At the r²SCAN+rVV10 level, aniline on the clean Ti(0001) surface (0.84 intact molecules per nm²) (remark: the slab's magnetism is unchecked; the slab's magnetism is probably much exaggerated) shows a work function change on adsorption of -0.81 eV and a magnitude of the adsorbate's Hirshfeld spin moment of 0.30 μB.